Calculated properties

Calculations on rutile TiO<sub>2</sub> with 1 Sr_Ti and 1 V_O per 12-f.u. cell (lowest arrangement found, stress-free, space group P1, the ideal rutile cell's axes a ≤ b) with LDA (remark: not checked against measurements; the rutile cell is probably only metastable; the rutile cell is partly reconstructed; the rutile cell can't hold a distortion that may lower it; undoped rutile TiO2 comes out much too soft; includes local shifts around the defects) yield an average polar displacement of Ti along a of 0.220 Å, an average polar shift of Ti in the b direction of 0.046 Å and a c component of the average Ti polar displacement of 0.075 Å.
Calculations on a rutile TiO<sub>2</sub> supercell of 16 formula units containing 1 titanium vacancy and 4 V substituting for Ti (lowest arrangement found, stress-free, space group C2, the ideal rutile cell's axes a ≤ b) with LDA (remark: not checked against measurements; functionals disagree on how polar it is; undoped rutile TiO2 comes out much too soft; includes local shifts around the defects) yield an average polar displacement of Ti along a of 0.006 Å, an average polar shift of Ti in the b direction of 0.006 Å and a c component of the average Ti polar displacement of 0.000 Å.
With PBEsol, we obtain for Ruddlesden-Popper Sr<sub>5</sub>Ti<sub>4</sub>O<sub>13</sub>:Al (2 Al_Ti, 1 V_O, 2 f.u. cell) (lowest arrangement found, stress-free, space group C2, the ideal Ruddlesden-Popper cell's axes a ≤ b) (remark: not checked against measurements; includes local shifts around the defects) an average polar displacement of Ti along a of 0.000 Å, an average polar shift of Ti in the b direction of 0.000 Å and a c component of the average Ti polar displacement of 0.037 Å.
With r²SCAN+rVV10, we obtain for perovskite-phase SrTiO<sub>3</sub> with Ba occupying 6 of the Sr sites and Hf occupying 6 of the Ti sites in 8 formula units (one quasi-random cell, stress-free, space group Cm, pseudocubic axes a ≤ b ≤ c) (remark: not checked against measurements; omits the quantum motion that keeps real SrTiO3 non-polar; includes local shifts around the defects) an average polar displacement of Ti along a of 0.033 Å, an average polar shift of Ti in the b direction of 0.033 Å and a c component of the average Ti polar displacement of 0.156 Å.
Calculations on rutile TiO2 with 2 Y for Ti and 1 W for Ti in 16 formula units (lowest arrangement found, stress-free, space group P1, the ideal rutile cell's axes a ≤ b) with r²SCAN+rVV10 (remark: not checked against measurements; the rutile cell can't hold a distortion that may lower it; undoped rutile TiO2 comes out much too soft; includes local shifts around the defects) yield an average polar displacement of Ti along a of 0.018 Å, an average polar shift of Ti in the b direction of 0.008 Å and a c component of the average Ti polar displacement of 0.076 Å.
With LDA, we obtain for perovskite-phase SrTiO<sub>3</sub> with Na occupying 1 of the Sr sites and Nb occupying 1 of the Ti sites in 8 formula units (one quasi-random cell, stress-free, space group Cm, pseudocubic axes a ≤ b ≤ c) (remark: not checked against measurements; omits the quantum motion that keeps real SrTiO3 non-polar; includes local shifts around the defects) an average polar displacement of Ti along a of 0.045 Å, an average polar shift of Ti in the b direction of 0.046 Å and a c component of the average Ti polar displacement of 0.046 Å.
With LDA, we obtain for Ruddlesden-Popper Sr4Ti3O10 with 2 K for Sr and 2 Ta for Ti in 2 formula units (lowest arrangement found, stress-free, space group C2, the ideal Ruddlesden-Popper cell's axes a ≤ b) (remark: not checked against measurements; the Ruddlesden-Popper cell can't hold tilts that may lower it; includes local shifts around the defects) an average polar displacement of Ti along a of 0.000 Å, an average polar shift of Ti in the b direction of 0.000 Å and a c component of the average Ti polar displacement of 0.029 Å.
Calculations on perovskite-phase BaTiO<sub>3</sub> with Sr occupying 4 of the Ba sites and Hf occupying 4 of the Ti sites in 8 formula units (one quasi-random cell, stress-free, space group P1, pseudocubic axes a ≤ b ≤ c) with PBEsol (remark: not checked against measurements; includes local shifts around the defects) yield an average polar displacement of Ti along a of 0.060 Å, an average polar shift of Ti in the b direction of 0.053 Å and a c component of the average Ti polar displacement of 0.062 Å.
Calculations on a coherent, periodic (001) multilayer of perovskite-phase SrTiO<sub>3</sub> and LaScO<sub>3</sub> (1 and 1 cation planes in turn, stress-free, space group Pc, pseudocubic axes a ≤ b) with LDA (remark: not checked against measurements; omits the quantum motion that keeps real SrTiO3 non-polar) yield an average polar displacement of Ti along a of 0.091 Å, an average polar shift of Ti in the b direction of 0.091 Å and a c component of the average Ti polar displacement of 0.014 Å.
Calculations on a coherent, periodic (001) multilayer of perovskite-phase SrTiO<sub>3</sub> and SrHfO<sub>3</sub> (3 and 1 cation planes in turn, stress-free, space group Pc, pseudocubic axes a ≤ b) with LDA (remark: not checked against measurements; functionals disagree on how polar it is; omits the quantum motion that keeps real SrTiO3 non-polar) yield an average polar displacement of Ti along a of 0.020 Å, an average polar shift of Ti in the b direction of 0.020 Å and a c component of the average Ti polar displacement of 0.001 Å.
With r²SCAN+rVV10, we obtain for perovskite BaTiO3 with 3 La for Ba and 3 Al for Ti in 8 formula units (one quasi-random cell, stress-free, space group Cm, pseudocubic axes a ≤ b ≤ c) (remark: not checked against measurements; includes local shifts around the defects) an average polar displacement of Ti along a of 0.008 Å, an average polar shift of Ti in the b direction of 0.005 Å and a c component of the average Ti polar displacement of 0.005 Å.
With PBEsol, we obtain for anatase TiO2 with 1 Er for Ti and 1 F for O in 16 formula units (lowest arrangement found, stress-free, space group Pm, the ideal anatase cell's axes a ≤ b) (remark: not checked against measurements; functionals disagree on whether it's polar; includes local shifts around the defects) an average polar displacement of Ti along a of 0.000 Å, an average polar shift of Ti in the b direction of 0.007 Å and a c component of the average Ti polar displacement of 0.020 Å.
Calculations on a coherent, periodic (001) multilayer of perovskite-phase SrTiO<sub>3</sub> and SrZrO<sub>3</sub> (3 and 1 cation planes in turn, stress-free, space group Pc, pseudocubic axes a ≤ b) with LDA (remark: not checked against measurements; its symmetry isn't settled; omits the quantum motion that keeps real SrTiO3 non-polar) yield an average polar displacement of Ti along a of 0.060 Å, an average polar shift of Ti in the b direction of 0.060 Å and a c component of the average Ti polar displacement of 0.006 Å.